Computed values

We ran LAK on r²SCAN geometries on GaSb (F-43m) with C on 6.25% of the Sb sites (1.1×10²¹ cm⁻³) (periodic array of neutral dopants, at the undoped r2SCAN+rVV10 lattice, no spin-orbit coupling) (remark: the same calculation in HSE06 missed its lab check) and found that its calculated energy gap change of the dopant-free host with an equal number of holes in a homogeneous neutralizing background is -0.010 eV, its optical band gap widening (undoped host, same hole concentration, jellium background) is 0.694 eV, its conductivity effective mass of the undoped host with an equal hole concentration in jellium is 0.356 m_0 and its unscreened ħω_p (undoped host, same hole concentration in jellium) is 2.06 eV.
We ran r²SCAN on r²SCAN+rVV10 geometries on γ-InSe (R3m) with Cl on 2% of the Se sites (3.4×10²⁰ cm⁻³) (bulk layered crystal, periodic array of neutral dopants, site beside 3 In (in its layer's upper half, along z), at the undoped r2SCAN+rVV10 lattice, no spin-orbit coupling) (remark: the same calculation in HSE06 missed its lab check) and found that its calculated Eg(charged) − Eg(neutral) for the undoped host with as many extra electrons in jellium is -0.003 eV.